DFT results

DFT (PBEsol) gives Tc3MnRu3B3 (space group P63mc) a rigidity modulus of 117 GPa and a Young's modulus E of 311 GPa.
PET-MAD, harmonic, on a structure that the potential relaxed and DFT didn't predicts that ScTi3Sb4 (space group P-3m1) has a MLIP-predicted lowest ω_opt(Γ) (< 0 if imaginary) of 88 cm^-1, a ML-potential frequency of the top Gamma-point phonon excluding the LO shift of 250 cm^-1, a MLIP-predicted frequency of the softest cell-doubling mode (negative for an unstable mode) of 22 cm^-1, a MLIP minimum phonon frequency ω_min (negative if imaginary, otherwise 0) of 0 cm^-1, a MLIP maximum phonon frequency of 252 cm^-1 and a first moment of the normalised phonon DOS from a machine-learned potential of 155 cm^-1.
DFT (r2SCAN) predicts that Rb2BaTe2O8 (space group P-1) has a V/N of 19.3 Å^3/atom.
DFT (r2SCAN) predicts that Y2Fe3CoGe4 (001) (space group P-4m2) has a surface energy γ of 1.57 J/m².